[WC] cubic rubidium lead triiodide, in the unit cell of CsPbI₃: m_e* = 0.16 m_e
[HSE06] In₆AsSb₅ (P3m1, no. 156): calculated E_gap = 0.0 eV
[MACE-MPA-0 (machine-learned potential)] Nb₂TiVSi₄ (Pmm2, no. 25) (remark: doubtful: it relaxed to a cell whose proportions differ from the given one's by over 8%): wavenumber of the lowest-lying optical phonon at the Brillouin zone centre (negative if imaginary) = -63.71 1/cm
[PET-OMAD-S (machine-learned potential)] HfZr₅N₆ (C2/m, no. 12), (010) biaxial strain, ε = +0.75%: energy relative to the unstrained structure = 1.774 meV/atom, direction-averaged in-plane stress σ_ip (positive for tension) = 3.220 GPa
[LDA] D0a TaNi₃ (remark: doubtful: it includes the strain energy of another functional's geometry): E_form = -0.4 eV/atom
[HSE06] Sn2PtS4Se2 (P3m1), at 1 GPa: calculated minimum direct energy gap = 1.791 eV
[PBE+SOC] LiIrAl2 (Fm-3m), on the lattice of LiIrGa2: electronic density of states near the Fermi level (within about 0.2 eV) = 0.400 states/eV per atom, ⟨v_F⟩ = 7.193 10⁵ m/s
[PBE] Fe₂Co₃Pt₃ (P4̄m2, no. 115), (001) in-plane biaxial strain of +1.6%, no out-of-plane cell relaxation: net spin moment = 1.5 Bohr magnetons per atom